DFT results

Ag₂PO₄ (No. 11) | r2SCAN meta-GGA | mean atoms-in-molecules (AIM) charge on Ag 0.89 e | mean atoms-in-molecules (AIM) charge on P 3.84 e | mean atoms-in-molecules (AIM) charge on O -1.40 e
GdCoSi (P4/nmm) | r2SCAN meta-GGA | mean atoms-in-molecules (AIM) charge on Gd 1.27 e | mean atoms-in-molecules (AIM) charge on Co -0.59 e | mean atoms-in-molecules (AIM) charge on Si -0.68 e